{"compound": "perovskite BaTiO3 with 2 Ga for Ti and 1 O vacancy in 8 formula units", "system": "lowest arrangement found, stress-free, space group P4mm, pseudocubic axes a ≤ b ≤ c, single domain at 0 K and fixed strain", "method": "GGA-PBEsol", "remark": "the same calculation in r2SCAN+rVV10 missed its lab check; a very soft mode makes the permittivity uncertain along one axis; functionals disagree over twofold along one direction; the cell is polar, so this may be a frozen ferroelectric's response", "Tr(ε_static)/3": 279, "a-axis static dielectric constant": 406, "total (electronic + ionic) dielectric constant along b": 406, "ε_c(0)": 25.9}
{"compound": "Ba-doped tetragonal (P42/nmc) ZrO₂ with Ba on 6.25% of cation sites and compensating vacancies on 3.12% of O sites", "system": "epitaxially strained to the (111) plane of the polar phase at 0% biaxial strain, in its own lowest-energy orientation, single Zr₃₀Ba₂O₆₂ SQS", "method": "r²SCAN", "remark": "the same calculation in r2SCAN+rVV10 missed its lab check; the tetragonal cell is distorted, and is tetragonal only on average", "average clamped static dielectric constant": 41.7, "static permittivity normal to the film at fixed strain, with its fourfold axis at about 55° to the film's normal": 30.7, "minimum principal value of the static relative permittivity tensor at fixed strain": 26.3, "intermediate principal static dielectric constant (strain-clamped)": 33.8, "maximum principal value of the clamped static dielectric tensor (constant strain)": 65.1}
{"compound": "Sr-doped tetragonal (P42/nmc) ZrO₂ with Sr on 6.25% of cation sites and compensating vacancies on 3.12% of O sites", "system": "zero stress, one Zr₃₀Sr₂O₆₂ special quasirandom structure (SQS)", "method": "r²SCAN", "remark": "the same calculation in r2SCAN+rVV10 missed its lab check; functionals disagree widely", "average clamped static dielectric constant": 70.9, "minimum principal value of the static relative permittivity tensor at fixed strain": 24.4, "intermediate principal static dielectric constant (strain-clamped)": 55.3, "maximum principal value of the clamped static dielectric tensor (constant strain)": 132.9}
{"compound": "cation–anion codoped Pca2₁ ZrO₂ (Ta on 3.12% of cation sites, N on 1.56% of anion sites)", "system": "zero stress, one Zr₃₁TaO₆₃N special quasirandom structure (SQS)", "method": "r2SCAN+rVV10", "average clamped static dielectric constant": 25.4, "static relative permittivity ε_r along the long axis a at constant strain": 21.5, "κ along b (static, fixed strain)": 27.2, "ε_c at fixed strain (static, polar axis)": 27.4}
{"compound": "ZrO₂:Lu (Pca2₁, 6.25% cation-site substitution, 1.56% of O sites vacant for charge balance)", "system": "(111) epitaxial film, 0% biaxial strain, alloy modeled by one Zr₃₀Lu₂O₆₃ SQS", "method": "GGA-PBEsol", "remark": "not checked against measurements", "average clamped static dielectric constant": 26.2, "film k value (static, out-of-plane, fixed strain)": 25.8, "average ion-clamped dielectric constant ε_∞": 5.43, "static relative permittivity ε_r along the long axis a at constant strain": 22.2, "κ along b (static, fixed strain)": 28.0, "ε_c at fixed strain (static, polar axis)": 28.2}
{"compound": "Hf₀.₅Zr₀.₅O₂:La (Pca2₁, 6.25% cation-site substitution, 1.56% of O sites vacant for charge balance)", "system": "(111) epitaxial film, +1% biaxial strain, alloy modeled by one Hf₁₅Zr₁₅La₂O₆₃ SQS", "method": "r²SCAN", "remark": "not checked against measurements", "average clamped static dielectric constant": 26.2, "film k value (static, out-of-plane, fixed strain)": 25.3, "average ion-clamped dielectric constant ε_∞": 4.83, "static relative permittivity ε_r along the long axis a at constant strain": 22.3, "κ along b (static, fixed strain)": 27.4, "ε_c at fixed strain (static, polar axis)": 28.9}
{"compound": "La+Mo co-substituted ZrO₂ with the tetragonal P42/nmc structure (cation-site fractions: 6.25% La, 3.12% Mo)", "system": "zero stress, one Zr₂₉La₂MoO₆₄ special quasirandom structure (SQS)", "method": "DFT-LDA", "remark": "the same calculation in r2SCAN+rVV10 missed its lab check", "average clamped static dielectric constant": 37.8, "minimum principal value of the static relative permittivity tensor at fixed strain": 23.8, "intermediate principal static dielectric constant (strain-clamped)": 44.3, "maximum principal value of the clamped static dielectric tensor (constant strain)": 45.4}
{"compound": "tetragonal (P42/nmc) HfO2 with Ti on 12.5% of the cation sites", "system": "clamped to the polar phase's (001) plane at 0% biaxial strain, in its own lowest orientation, one quasi-random Hf28Ti4O64 cell", "method": "r2SCAN+rVV10", "remark": "this method missed its lab check; the tetragonal cell is distorted, and is tetragonal only on average", "average clamped static dielectric constant": 39.9, "ε_⊥ at constant strain (4-fold axis in-plane)": 51.8, "minimum principal value of the static relative permittivity tensor at fixed strain": 18.6, "intermediate principal static dielectric constant (strain-clamped)": 46.1, "maximum principal value of the clamped static dielectric tensor (constant strain)": 54.8}
{"compound": "perovskite CaTiO3 with 1 Ga for Ti and 1 interstitial H in 8 formula units", "system": "lowest arrangement found, stress-free, space group P1, pseudocubic axes a ≤ b ≤ c, single domain at 0 K and fixed strain", "method": "r2SCAN+rVV10 with PBEsol's Born charges and ε∞", "remark": "this method missed its lab check; the cell is polar, so this may be a frozen ferroelectric's response; r2SCAN+rVV10 overestimates undoped CaTiO3's permittivity", "Tr(ε_static)/3": 149, "a-axis static dielectric constant": 93.0, "total (electronic + ionic) dielectric constant along b": 144, "ε_c(0)": 208}
{"compound": "tetragonal HfO₂:Si (P42/nmc, Si at 6.25% of cations)", "system": "epitaxially strained to the (001) plane of the polar phase at -2% biaxial strain, in its own lowest-energy orientation, single Hf₃₀Si₂O₆₄ SQS", "method": "r2SCAN+rVV10", "remark": "this method missed its lab check; the tetragonal cell is distorted, and is tetragonal only on average", "average clamped static dielectric constant": 25.8, "static ε_r normal to the film (constant strain, C_4 axis along the film normal)": 20.4, "minimum principal value of the static relative permittivity tensor at fixed strain": 18.6, "intermediate principal static dielectric constant (strain-clamped)": 23.5, "maximum principal value of the clamped static dielectric tensor (constant strain)": 35.3}
{"compound": "ZrO₂ (monoclinic, P21/c)", "system": "in-plane lattice fixed to the polar phase's (101) plane at -3% biaxial strain, most stable orientation of this phase", "method": "r2SCAN+rVV10", "remark": "not checked against measurements; the monoclinic phase is strongly distorted", "average clamped static dielectric constant": 24.4, "static permittivity normal to the film (at fixed strain, with its long axis at about 45° to the film's normal, its twofold axis in the film's plane and the normal within its acute angle)": 22.0, "average ion-clamped dielectric constant ε_∞": 4.88, "minimum principal value of the static relative permittivity tensor at fixed strain": 17.4, "intermediate principal static dielectric constant (strain-clamped)": 22.1, "maximum principal value of the clamped static dielectric tensor (constant strain)": 33.7}
{"compound": "ZrO₂:Zn (Pca2₁, 3.12% cation-site substitution, 1.56% of O sites vacant for charge balance)", "system": "(111) epitaxial film, +2% biaxial strain, alloy modeled by one Zr₃₁ZnO₆₃ SQS", "method": "DFT-LDA", "remark": "not checked against measurements", "average clamped static dielectric constant": 28.1, "film k value (static, out-of-plane, fixed strain)": 28.6, "average ion-clamped dielectric constant ε_∞": 5.44, "static relative permittivity ε_r along the long axis a at constant strain": 22.5, "κ along b (static, fixed strain)": 30.0, "ε_c at fixed strain (static, polar axis)": 32.0}
{"compound": "Zr-alloyed SrTiO₃ perovskite with 1 Zr on the Ti sublattice per 4 formula units", "system": "monodomain P1 phase in a (001) film, misfit strain u_m = 0%, pseudocubic axes a ≤ b, constant-strain conditions, T = 0 K", "method": "GGA-PBEsol", "remark": "the same calculation in r2SCAN+rVV10 missed its lab check; for one orientation of the dopants; the cell is polar, so this may be a frozen ferroelectric's response; omits the quantum motion that keeps real SrTiO3 non-polar", "Tr(ε_static)/3": 71.7, "out-of-plane ε(0)": 50.7, "a-axis static dielectric constant": 78.7, "total (electronic + ionic) dielectric constant along b": 85.6, "ε_c(0)": 50.7}
{"compound": "Te-doped polar orthorhombic Hf₀.₅Zr₀.₅O₂ (Pca2₁) with Te on 3.12% of cation sites", "system": "zero stress, one Zr₁₆Hf₁₅TeO₆₄ special quasirandom structure (SQS)", "method": "GGA-PBEsol", "average clamped static dielectric constant": 25.1, "static relative permittivity ε_r along the long axis a at constant strain": 22.6, "κ along b (static, fixed strain)": 27.7, "ε_c at fixed strain (static, polar axis)": 25.0}
{"compound": "Gd-doped tetragonal (P42/nmc) HfO₂ with Gd on 6.25% of cation sites and compensating vacancies on 1.56% of O sites", "system": "epitaxially strained to the (111) plane of the polar phase at -1% biaxial strain, in its own lowest-energy orientation, single Hf₃₀Gd₂O₆₃ SQS", "method": "r2SCAN+rVV10", "remark": "this method missed its lab check; the tetragonal cell is distorted, and is tetragonal only on average", "average clamped static dielectric constant": 30.3, "static permittivity normal to the film at fixed strain, with its fourfold axis at about 55° to the film's normal": 28.2, "minimum principal value of the static relative permittivity tensor at fixed strain": 20.8, "intermediate principal static dielectric constant (strain-clamped)": 32.1, "maximum principal value of the clamped static dielectric tensor (constant strain)": 38.1}
{"compound": "t-Hf₀.₅Zr₀.₅O₂ (space group P42/nmc) co-doped with 6.25% Al and 3.12% Ge on cation sites plus 1.56% compensating V_O per O site", "system": "zero stress, one Zr₁₅Hf₁₄Al₂GeO₆₃ special quasirandom structure (SQS)", "method": "HSE", "remark": "the same calculation in r2SCAN+rVV10 missed its lab check; the tetragonal cell is distorted, and is tetragonal only on average", "average clamped static dielectric constant": 28.2, "minimum principal value of the static relative permittivity tensor at fixed strain": 19.2, "intermediate principal static dielectric constant (strain-clamped)": 32.1, "maximum principal value of the clamped static dielectric tensor (constant strain)": 33.3}
{"compound": "P21/c monoclinic phase of HfO₂ with Ca dopants at 3.12% of cation sites and charge-neutralizing O vacancies at 1.56% of sites", "system": "epitaxially strained to the (001) plane of the polar phase at +2% biaxial strain, in its own lowest-energy orientation, single Hf₃₁CaO₆₃ SQS", "method": "r2SCAN+rVV10", "remark": "not checked against measurements", "average clamped static dielectric constant": 17.0, "static permittivity normal to the film at fixed strain, with its long axis in the film's plane and its twofold axis in the film's plane": 19.2, "average ion-clamped dielectric constant ε_∞": 4.50, "minimum principal value of the static relative permittivity tensor at fixed strain": 14.4, "intermediate principal static dielectric constant (strain-clamped)": 17.4, "maximum principal value of the clamped static dielectric tensor (constant strain)": 19.3}
{"compound": "P21/c monoclinic phase of Hf₀.₅Zr₀.₅O₂ with Ba dopants at 3.12% of cation sites and charge-neutralizing O vacancies at 1.56% of sites", "system": "epitaxially strained to the (001) plane of the polar phase at +1% biaxial strain, in its own lowest-energy orientation, single Zr₁₆Hf₁₅BaO₆₃ SQS", "method": "r²SCAN", "remark": "not checked against measurements", "average clamped static dielectric constant": 20.2, "out-of-plane static permittivity at fixed strain, long axis along the film normal and twofold axis in plane": 17.1, "average ion-clamped dielectric constant ε_∞": 4.71, "minimum principal value of the static relative permittivity tensor at fixed strain": 16.6, "intermediate principal static dielectric constant (strain-clamped)": 21.6, "maximum principal value of the clamped static dielectric tensor (constant strain)": 22.4}
{"compound": "Mg-doped tetragonal (P42/nmc) Hf₀.₅Zr₀.₅O₂ with Mg on 3.12% of cation sites and compensating vacancies on 1.56% of O sites", "system": "epitaxially strained to the (001) plane of the polar phase at -3% biaxial strain, in its own lowest-energy orientation, single Zr₁₆Hf₁₅MgO₆₃ SQS", "method": "DFT-LDA", "remark": "the same calculation in r2SCAN+rVV10 missed its lab check", "average clamped static dielectric constant": 35.6, "static ε_r normal to the film (constant strain, C_4 axis along the film normal)": 19.5, "minimum principal value of the static relative permittivity tensor at fixed strain": 19.5, "intermediate principal static dielectric constant (strain-clamped)": 39.9, "maximum principal value of the clamped static dielectric tensor (constant strain)": 47.2}
{"compound": "polar orthorhombic (Pca21) ZrO2 with Y on 6.25% of the cation sites and compensating vacancies on 1.56% of the O sites", "system": "(001) film at 0% biaxial strain, one quasi-random Zr30Y2O63 cell", "method": "GGA-PBEsol", "remark": "not checked against measurements", "average clamped static dielectric constant": 26.5, "film k value (static, out-of-plane, fixed strain)": 28.9, "average ion-clamped dielectric constant ε_∞": 5.42, "static relative permittivity ε_r along the long axis a at constant strain": 22.4, "κ along b (static, fixed strain)": 28.2, "ε_c at fixed strain (static, polar axis)": 28.9}
{"compound": "rutile-type TiO₂–HfO₂ superlattice with (100) interfaces", "system": "1 and 1 cation planes in turn, stress-free, space group Cmm2, the ideal rutile cell's axes, single domain at 0 K and fixed strain", "method": "GGA-PBEsol", "remark": "the same calculation in r2SCAN+rVV10 missed its lab check; the cell is polar, so this may be a frozen ferroelectric's response; its symmetry isn't settled; undoped rutile TiO2 comes out much too soft", "Tr(ε_static)/3": 34.8, "total (electronic + ionic) out-of-plane dielectric constant": 37.9, "a-axis static dielectric constant": 37.9, "total (electronic + ionic) dielectric constant along b": 37.9, "ε_c(0)": 28.7}
{"compound": "Hf₀.₅Zr₀.₅O₂:Fe (Pca2₁, 12.5% cation-site substitution, 3.12% of O sites vacant for charge balance)", "system": "zero stress, one Hf₁₄Zr₁₄Fe₄O₆₂ special quasirandom structure (SQS)", "method": "HSE", "average clamped static dielectric constant": 24.4, "static relative permittivity ε_r along the long axis a at constant strain": 20.2, "κ along b (static, fixed strain)": 24.6, "ε_c at fixed strain (static, polar axis)": 28.5}
{"compound": "Hf₀.₅Zr₀.₅O₂:Ca (Pca2₁, 3.12% cation-site substitution, 1.56% of O sites vacant for charge balance)", "system": "zero stress, one Zr₁₆Hf₁₅CaO₆₃ special quasirandom structure (SQS)", "method": "DFT-LDA", "average clamped static dielectric constant": 23.0, "static relative permittivity ε_r along the long axis a at constant strain": 20.1, "κ along b (static, fixed strain)": 24.5, "ε_c at fixed strain (static, polar axis)": 24.3}
{"compound": "monoclinic (P21/c) ZrO2 with Dy on 12.5% of the cation sites and compensating vacancies on 3.12% of the O sites", "system": "stress-free, one quasi-random Zr28Dy4O62 cell", "method": "HSE", "average clamped static dielectric constant": 19.2, "minimum principal value of the static relative permittivity tensor at fixed strain": 16.7, "intermediate principal static dielectric constant (strain-clamped)": 19.6, "maximum principal value of the clamped static dielectric tensor (constant strain)": 21.2}
{"compound": "Si-doped polar orthorhombic HfO₂ (Pca2₁) with Si on 3.12% of cation sites", "system": "zero stress, one Hf₃₁SiO₆₄ special quasirandom structure (SQS)", "method": "r²SCAN", "average clamped static dielectric constant": 22.8, "static relative permittivity ε_r along the long axis a at constant strain": 19.5, "κ along b (static, fixed strain)": 25.6, "ε_c at fixed strain (static, polar axis)": 23.4}
{"compound": "rutile TiO₂ supercell (8 formula units) containing 1 oxygen vacancy and 2 La substituting for Ti", "system": "energetically most favorable arrangement found, no external stress, P1 space group, axes of the rutile parent cell with a ≤ b, single-domain fixed-cell response at 0 K", "method": "r2SCAN+rVV10 with PBEsol's Born charges and ε∞", "remark": "this method missed its lab check; the rutile cell is probably only metastable; the rutile cell is partly reconstructed; undoped rutile TiO2 comes out much too soft", "Tr(ε_static)/3": 23.8, "a-axis static dielectric constant": 22.7, "total (electronic + ionic) dielectric constant along b": 23.4, "ε_c(0)": 25.2}
{"compound": "Hf₀.₅Zr₀.₅O₂ with the monoclinic P21/c structure and 6.25% cationic substitution by Si", "system": "epitaxially strained to the (111) plane of the polar phase at -1% biaxial strain, in its own lowest-energy orientation, single Hf₁₅Zr₁₅Si₂O₆₄ SQS", "method": "r2SCAN+rVV10", "remark": "not checked against measurements; the monoclinic phase is strongly distorted", "average clamped static dielectric constant": 23.7, "ε_r,⊥ (static, clamped), long axis ~55° and twofold axis ~55° to the film's normal, normal within its acute angle": 20.9, "average ion-clamped dielectric constant ε_∞": 4.64, "minimum principal value of the static relative permittivity tensor at fixed strain": 16.2, "intermediate principal static dielectric constant (strain-clamped)": 23.1, "maximum principal value of the clamped static dielectric tensor (constant strain)": 31.7}
{"compound": "O-deficient monoclinic ZrO₂ (P21/c) with 1.56% of O sites vacant and uncompensated", "system": "lattice-matched to the (111) plane of the polar phase at 0% biaxial strain, in its own lowest-energy orientation, Zr₃₂O₆₃ supercell", "method": "r²SCAN", "remark": "not checked against measurements; the monoclinic phase is strongly distorted", "average clamped static dielectric constant": 26.4, "ε_r,⊥ (static, clamped), long axis ~55° and twofold axis ~55° to the film's normal, normal within its acute angle": 22.5, "average ion-clamped dielectric constant ε_∞": 5.03, "minimum principal value of the static relative permittivity tensor at fixed strain": 17.2, "intermediate principal static dielectric constant (strain-clamped)": 24.8, "maximum principal value of the clamped static dielectric tensor (constant strain)": 37.1}
{"compound": "polar orthorhombic (Pca21) Hf0.5Zr0.5O2 with Ca on 3.12% of the cation sites and compensating vacancies on 1.56% of the O sites", "system": "(111) film at -3% biaxial strain, one quasi-random Zr16Hf15CaO63 cell", "method": "r²SCAN", "remark": "not checked against measurements", "average clamped static dielectric constant": 23.5, "film k value (static, out-of-plane, fixed strain)": 25.8, "average ion-clamped dielectric constant ε_∞": 4.82, "static relative permittivity ε_r along the long axis a at constant strain": 19.2, "κ along b (static, fixed strain)": 23.5, "ε_c at fixed strain (static, polar axis)": 27.6}
{"compound": "polar orthorhombic (Pca21) ZrO2 with Y on 12.5% of the cation sites and F on 6.25% of the anion sites", "system": "stress-free, one quasi-random Zr28Y4O60F4 cell", "method": "r²SCAN", "average clamped static dielectric constant": 24.5, "static relative permittivity ε_r along the long axis a at constant strain": 21.2, "κ along b (static, fixed strain)": 25.7, "ε_c at fixed strain (static, polar axis)": 26.7}
{"compound": "dual cation-doped m-ZrO₂ (P21/c) with La on 6.25% and Ce on 3.12% of cation sites and charge-compensating vacancies on 1.56% of O sites", "system": "zero stress, one Zr₂₉La₂CeO₆₃ special quasirandom structure (SQS)", "method": "GGA-PBEsol", "average clamped static dielectric constant": 22.3, "minimum principal value of the static relative permittivity tensor at fixed strain": 18.7, "intermediate principal static dielectric constant (strain-clamped)": 23.3, "maximum principal value of the clamped static dielectric tensor (constant strain)": 24.9}
{"compound": "t-Hf₀.₅Zr₀.₅O₂ (space group P42/nmc) co-doped with 6.25% Al and 6.25% Ga on cation sites plus 3.12% compensating V_O per O site", "system": "zero stress, one Hf₁₄Zr₁₄Al₂Ga₂O₆₂ special quasirandom structure (SQS)", "method": "DFT-LDA", "remark": "the same calculation in r2SCAN+rVV10 missed its lab check; the tetragonal cell is distorted, and is tetragonal only on average", "average clamped static dielectric constant": 30.8, "minimum principal value of the static relative permittivity tensor at fixed strain": 19.9, "intermediate principal static dielectric constant (strain-clamped)": 27.8, "maximum principal value of the clamped static dielectric tensor (constant strain)": 44.6}